Calculated properties

formula; system; method; result
[Ag(NH3)(OH)]⁰(aq); linear geom., spin mult. 1; ωB97M-V/SMD//B3LYP-D4 with no outer waters; "Wiberg bond order from Ag to ammonia 0.29; Wiberg bond order from Ag to hydroxide 0.32"
aqueous [Ag(NH3)2]⁺; linear, singlet; ωB97M-V/SMD//B3LYP-D4 with no outer waters; Wiberg bond order from Ag to ammonia 0.29